Simulation summary

Crystal, Symmetry, Method, Result
Sc4Co2NiIr, R-3m, r2SCAN meta-GGA, states at the Fermi level per eV per atom of its element (Sc 3d) 0.31; states at the Fermi level per eV per atom of its element (Co 3d) 0.14; states at the Fermi level per eV per atom of its element (Ni 3d) 0.14; states at the Fermi level per eV per atom of its element (Ir 5d) 0.11
CoInTaS3, P21/m, r2SCAN meta-GGA, states at the Fermi level per eV per atom of its element (Co 3d) 0.40; states at the Fermi level per eV per atom of its element (In 5s) 0.014; states at the Fermi level per eV per atom of its element (In 5p) 0.071; states at the Fermi level per eV per atom of its element (Ta 5d) 0.46; states at the Fermi level per eV per atom of its element (S 3p) 0.055